When Zn at the Cu(111)/α-quartz SiO2(0001) coincidence interface with O-terminated SiO2 (most stable site, one solute atom per 0.66 nm², matched at 4:1 surface cells, rotated by 0°, SiO2 strained by 2.8% and 2.8%) is calculated with r2SCAN (remark: an idealized interface, with no sites tried inside the SiO2), the solute-to-nearest-O distance for the Zn solute is 2.03 Å, the solute-to-nearest-Cu distance for the Zn solute is 2.52 Å, the Q_Bader(Zn solute) is 0.52 e and the V_Vor(Zn solute) is 12.2 Å³.